Calculated properties

Task: estimate the TASK on r²SCAN geometries result for 3C-SiC (F-43m) containing 3.0×10²¹ cm⁻³ of substitutional In_C (6.25% of the C sublattice) (periodic array of neutral dopants, at the undoped r2SCAN lattice, no spin-orbit coupling) (remark: not checked against measurements; the valence band edge is ill-defined).
Answer: computed ε̄_p(maj) − EV of the in-gap In p level, majority spin 1.41 eV, computed bottom of the majority-spin In p level in the gap above the valence band edge 0.92 eV, computed E_top of the majority-spin In p gap level − E_VBM 1.89 eV, occupied fraction of the majority-spin In p-derived defect level in the energy gap 92 % and In character of the majority-spin In p level in the band gap 32 %